DFT results

Calculations on the band of the skeletal bend at C bonded to Mo and O (mixed with the skeletal bend at Mo bonded to five C and O; the highest in wavenumber of 4 such; one mode per cell) at the reacting site after the step Mo(CO)6 → Mo(CO)5* + CO on low-cristobalite SiO₂(101) (single-silanol coverage: 4.9 nm⁻²) (in-plane cell area of 1.6 nm²) with rev-vdW-DF2 (remark: not checked against measurements; the product may have lower forms) yield an IIR per cell (E ⊥ surface) of 7.4 km/mol.